DFT results

In₂Al₃P₅ (Imm2, orthorhombic) / SCAN / theoretical direct gap E_g,dir 1.558 eV